bare (111) face of platinum, reaction Ru(chd)(CO)3 → Ru(chd)(CO)2* + CO* (Ru(chd)(CO)3 = tricarbonyl(1,3-cyclohexadiene)ruthenium), 1.07 nm² surface unit cell, gas-phase pressure of 10 Pa / transition-state theory on rev-vdW-DF2//r2SCAN+rVV10 (remark: this method missed its lab check on sticking probabilities; a lower path may exist; its electronic state is in doubt; the adsorbed molecule has a nearly broken bond) / log10 of the net turnover frequency in s⁻¹ at 150 °C, neglecting competing reactions 4.2 / log10 of the net turnover frequency in s⁻¹ at 250 °C, neglecting competing reactions 4.2 / log10 of the net turnover frequency in s⁻¹ at 350 °C, neglecting competing reactions 4.1 / log10 of the net turnover frequency in s⁻¹ at 450 °C, neglecting competing reactions 4.1
bare Ru(0001), reaction RuO4 → RuO4* (between the inhibitors) at a full inhibitor layer of ethanethiol (bound by EtSH → C2H5S* + ½ H2; 6.3 per nm²), 1.57 nm² cell, gas at 10 Pa / transition-state theory on optB88-vdW//r2SCAN+rVV10 (remark: not checked against measurements; each molecule is taken to wait as the bound ion; from a constrained structure, not a true saddle; the adsorbed precursor is ionized, so this holds only at about one per cell; the inhibitors move aside, over an unknown barrier; the top may be a constrained point on the way into the layer; with estimated vibrations) / log10 of the net turnover frequency in s⁻¹ at 150 °C, neglecting competing reactions 2.2 / log10 of the net turnover frequency in s⁻¹ at 250 °C, neglecting competing reactions 2.9 / log10 of the net turnover frequency in s⁻¹ at 350 °C, neglecting competing reactions 2.5